Simulation summary

NiAl7 (Fm-3m), on the lattice of TiAl7 by WC (remark: doubtful: the k-mesh, or the interpolation on it, may be too coarse) => average DOS within approximately ±0.2 eV of the Fermi level 0.487 states/eV per atom
RbBaHgAs (F4̄3m) by HSE06 => theoretical E_g (direct) 1.492 eV
Ga₅AlN₆ (C222) by HSE06 => heat of formation -0.70 eV atom⁻¹
Hf₂ZnN (P6₃/mmc), under an applied pressure of 3 GPa by LDA => volume 14.6 Å^3/atom